{"formula": "tetragonal TeSe2", "sg": "No. 96", "case": "Te_{Se}^0, 24-atom simulation cell, Se-rich chemical potentials", "xc": "PET-MAD-S 1.6+D3(BJ) (machine-learned potential)", "defect formation enthalpy ΔH_f [eV]": -0.15}